Simulation summary

Crystal	Symmetry	Theory	Remark	Harmonic mean of the directional hole effective masses [m0]
C10H6S2	P-1, #2	DFT-LDA	doubtful	3.807